HoPt (Pnma): calculated and measured properties

### Formation energy
| source | value | notes |
|---|---|---|
| DFT-r2SCAN | -1.427 eV/atom | calculated |
| experiment | -243.5 kJ/mol, or -1.262 eV/atom | formation enthalpy, 298 K, high temperature calorimetry |